We ran r2SCAN+U on Li$_5$O$_5$Pu in No. 12 and found that its average Bader charge of Li is 0.90 e, its average Bader charge of Pu is 2.52 e and its average Bader charge of O is -1.40 e.